Calculated properties

Calculations on a shorted capacitor of polar (Pca21) Hf0.5Zr0.5O2 (001) between O-ended RuO2(100) electrodes (8 cation planes thick, ordered alloy, rutile RuO2 strained to fit the film, abrupt single-domain model, polarization counted from cubic fluorite, polarized from bottom to top, with one O moved from the film's outermost layer into the electrode at the top interface, one per 79 Å², neutral cell) with r2SCAN+rVV10 (remark: not checked against measurements; the film became distorted at an interface) yield a shortest vacancy–Zr distance after geometry optimization of 2.09 Å and a shortest vacancy–Ru distance after geometry optimization of 2.46 Å.
Calculations on missing O atom near the interface of an Al2O3 film on GaN(0001) (1.7 Å into the amorphous Al2O3 from interface 2, the N face, (000-1), of GaN against Al2O3, total charge +1, reaction: H in the O vacancy → the vacancy + H on a nearby anion) with r²SCAN (remark: one path at one site in one model; only H's modes are counted, with one too many at the saddle; not checked against measurements) yield a change in forward barrier height due to zero-point energy, for hydrogen of 0.097 eV, a zero-point vibrational energy (ZPVE) correction to the forward barrier height, deuterium case of 0.069 eV, a ZPVE correction to the reverse reaction barrier with H of -0.022 eV, a ZPE correction to the reverse activation energy (D) of -0.015 eV, a zero-point energy correction to the reaction energy, with hydrogen of 0.119 eV and a zero-point vibrational energy (ZPVE) correction to the energy of reaction, deuterium case of 0.084 eV.
With ωB97M-V/C-PCM//B3LYP-D4, we obtain for the aqueous cleavage of the Zn-Se bond of Zn(OH)(H2O)2-SeH (a cluster model of ZnSe) by OH⁻ (3 further explicit waters, etchant at 1 mol/L, hydrolysis) (remark: this method missed its lab check; the change with temperature is unreliable; the metal has fewer neighbors than in many solids, so may react far more easily than its film; the metal may hold too few waters; ωB97M-V's barriers on metals are below measured ones) a log10 of the Eyring rate constant per bond (s⁻¹) at 80 °C and 1 M etchant of 6.8.
With harmonic transition-state theory on optB88-vdW//rev-vdW-DF2, we obtain for the splitting of N2H4* into 2 NH2* on the rhodium (211) facet bearing an acetylacetonate (acac) adlayer of 1.7 ligands per nm² (1.78 nm² cell, acac: acetylacetonate) (remark: the same calculation in rev-vdW-DF2 missed its lab check on clean surfaces' barriers; any barrier to entering the layer is left out) a log10(sr) at 300 °C, with sr the reactive sticking coefficient without blocking by the layer of 0.0.
With r2SCAN+rVV10, we obtain for layered hexagonal (held flat) GaN with Be on 8.33% of the cation sites and Zr on 8.33% of the cation sites (stress-free, one quasi-random Ga40Be4Zr4N48 cell) a cell volume per cation of 22.43 Å³ and a c/a of 1.444.
Calculations on a Pt interstitial in cubic Sc2O3 with G₀W₀@r2SCAN + r2SCAN relaxation energies (remark: a lower state may be missing; spin-orbit coupling matters here, and is left out; less sure for a partly filled d or f shell; the host's gap may be too narrow; not converged with the cell's size; not checked against measurements) yield a (2+/0) CTL above the VBM of 2.80 eV.
With G0W0@ωB97X-D3(BJ)//ωB97X-D3(BJ), we obtain for gaseous Sn(OH)(OiPr) (name: hydroxo(isopropoxo)tin) a binding energy of occupied level 1 counted down from the HOMO, degenerate levels counted once of 9.6 eV.
With PBE0-D3(BJ)//ωB97X-D3(BJ), we obtain for the entrance-channel complex of the gas-phase Hf(CH3O)2(NH2)2 + NH3 → Hf(CH3O)(NH2)3 + CH3OH protolysis (spin multiplicity 1) (remark: not checked against measurements) a H(298 K) − ΣH(free reactants, 298 K) of -55.4 kJ/mol.
With r²SCAN, we obtain for anatase-phase TiO2 (space group I41/amd) with 1.56% of the O atoms replaced by H (9.1×10²⁰ cm⁻³) (periodic dopants in the neutral charge state, lattice vectors of the r2SCAN-relaxed undoped host, spin-orbit effects omitted) (remark: the same calculation in HSE06 missed its lab check) an electron optical mass (pristine host, rigid-band model, same carrier concentration) of 0.878 m₀ and a ħω_p (unscreened, undoped host in the RBA, equal electron density) of 1.20 eV.
With RPBE, we obtain for Mo diffusion along the symmetrical [1-10] tilt boundary (Σ = 3, (111) boundary plane) in face-centred cubic Ir (remark: the same calculation in r2SCAN missed its lab check) an energy of substitutional Mo above the most favourable Mo configuration there of 0.00 eV and an excess energy of the Mo_Ir–V_Ir defect complex over the most favorable Mo state there of 1.12 eV.
Calculations on gaseous RhOCl2 (name: dichlorooxorhodium) with binary-encounter-Bethe (BEB) theory on G0W0 levels//ωB97X-D3(BJ) (remark: not checked against measurements) yield a total ionisation cross section σ_ion for 100 eV electrons of 12.9 Å², a total ionisation cross section σ_ion for 200 eV electrons of 10.5 Å², a total ionisation cross section σ_ion for 500 eV electrons of 6.30 Å² and a total ionisation cross section σ_ion for 1000 eV electrons of 3.85 Å².
Calculations on the oxidative addition RhCl3(g) + PH3(g) → RhH(PH2)Cl3(g) with transition-state theory with Eckart tunneling on PBE0-D3(BJ)//ωB97X-D3(BJ) (remark: the same calculation in ωB97M-V missed its lab check on rates; a ground state's spin is unsure; spin-contaminated; a lower saddle may exist; overstated, as the saddle lies below the reactants; may be far slower at low pressure; the pair may be trapped as a complex) yield a log₁₀ of the rate coefficient in cm³ molecule⁻¹ s⁻¹ at 100 °C in the high-pressure limit of -9.4, a log₁₀ of the rate coefficient in cm³ molecule⁻¹ s⁻¹ at 200 °C in the high-pressure limit of -9.7, a log₁₀ of the rate coefficient in cm³ molecule⁻¹ s⁻¹ at 300 °C in the high-pressure limit of -10.2 and a log₁₀ of the rate coefficient in cm³ molecule⁻¹ s⁻¹ at 400 °C in the high-pressure limit of -10.5.